Calculated properties

TaRbO3 (space group R-3), cell parameters taken from KTaO3 by PBEsol => lowest optical phonon frequency at Γ (imaginary shown as negative) 91.57 cm-1
Al6Si5 (space group R-3c), -2.4% biaxial strain in the (0001) plane by HSE06 => lowest optical phonon frequency at Γ (imaginary shown as negative) 70.61 cm-1